{"formula": "Ga₂BN₂P", "sg": "Imm2", "case": "(100) surface, thickness t = 8.0 Å", "xc": "PBEsol", "surface formation energy [J/m2]": 1.28}